Simulation summary

[time-dependent LDA] Re₃B₄C (No. 187): main peak position of the TDDFT energy-loss function = 28.4 eV
[time-dependent LDA] B4 MgS: main peak position of the TDDFT energy-loss function = 16.0 eV